Simulation summary

crystal  symmetry  theory  bulk modulus [GPa]
IrPt$_{3}$  Pmmm  PET-OMAD-S (machine-learned potential)  293